Calculations on the recoil ejection of N from the surface of initially bare Cu(111), then modified (added N: 4.6 per nm²) (kick along the outward normal to the N atom, which has 4 N-Cu bonds to the surface and lies 0.03 Å below the highest atom, 0.66 nm² cell at 0 K, one trajectory after a recoil of 5.551 eV) with r²SCAN molecular dynamics yield a height of the N atom above its initial position at 6.31 fs of 0.54 Å, a height of the N atom above its initial position at 13.8 fs of 1.06 Å, a height of the N atom above its initial position at 24.16 fs of 1.59 Å, a height of the N atom above its initial position at 35.41 fs of 2.02 Å, a height of the N atom above its initial position at 51.41 fs of 2.52 Å and a height of the N atom above its initial position at 71.06 fs of 3.06 Å.

Calculations on the recoil ejection of N from the surface of free h-BN monolayer in vacuum (kick 50° from the outward normal at a random open azimuth to the N atom, which has 3 N-B bonds to the surface and is outermost, 4.06 nm² cell at 0 K, one trajectory after a recoil of 21.58 eV) with r²SCAN molecular dynamics yield a height of the N atom above its initial position at 5.01 fs of 0.55 Å, a height of the N atom above its initial position at 9.82 fs of 1.07 Å, a height of the N atom above its initial position at 14.78 fs of 1.56 Å, a height of the N atom above its initial position at 20.58 fs of 2.06 Å, a height of the N atom above its initial position at 27.78 fs of 2.55 Å and a height of the N atom above its initial position at 37.45 fs of 3.05 Å.